First-principles data

Crystal, Space group, Case, Functional, Remark, Result
SrBa2NSb, P4/mmm, -, vdW-DF2, -, Voigt–Reuss–Hill shear modulus 27.25 GPa; Hill-averaged Young's modulus 65.84 GPa; c11 73.31 GPa; c12 15.98 GPa; c13 20.57 GPa; c33 77.71 GPa
tetragonal Cu2Sn, "P4/nmm, no. 129", "As_Sn, substitution level 1/8", HSE06, -, density of states N(E) averaged over approximately E_F ± 0.4 eV 0.258 states/eV per atom
rhombohedral ordered Cd0.5Hg0.5Se0.5Te0.5, "R3m, no. 160", "(11-20) slab, 8.9 Å thick film", r2SCAN, -, ionization potential (IP) 5.54 eV
Sb4O5Br2, P21/c, "neutral Sb vacancy (3-fold site), 44-atom cell", PBEsol, -, net spin magnetisation per cell 1 Bohr magnetons; maximum local spin moment 0.140 Bohr magnetons
orthorhombic Ti3VC3, "Cmcm, no. 63", "(001) slab, 10.8 Å thick film", LDA, -, electron work function 4.37 eV
rhombohedral Al7P4As2Sb, "R3m, no. 160", "neutral V_P (site 3 of 4), 56-site supercell", AM05, doubtful, net spin magnetisation per cell 0.323 Bohr magnetons; maximum local spin moment 0.018 Bohr magnetons
TiMo3Ge7Si, Pm, -, PBEsol, -, density of states N(E) averaged over approximately E_F ± 0.4 eV 0.419 states/eV per atom
rhombohedral MoRuCoAl9, "R3, no. 146", "Au_Co, substitution level 1/4", HSE06, "doubtful: the cells may be in different spin or electronic states, so their differences needn't come from the stated change", substitution energy -0.43 eV
trigonal V10Ge7, "P-31m, no. 162", "In_Ge (12-fold site), substitution level 1/14", r2SCAN, -, "lattice parameter along the a axis 7.397 Å; c 5.039 Å; ⟨d_NN⟩ (dopant site, 12-fold coordination) 2.787 Å; relative variation of the volume per atom 1.540 %"
cubic SrMgRh4, "F-43m, no. 216", "Cu_Rh, doped with 6.25% copper", PBEsol, -, density of states N(E) averaged over approximately E_F ± 0.4 eV 1.021 states/eV per atom
triclinic NaAuPbTe2, "P-1, no. 2", -, r²SCAN+rVV10, -, computed widest DOS gap near the Fermi level E_F 1.211 eV; computed E_gap (HOMO-LUMO) 1.211 eV
orthorhombic CsHg2GaSe4, "I222, no. 23", "(010) slab, 12.4 Å thick film", MS0, -, ionization potential (IP) 5.83 eV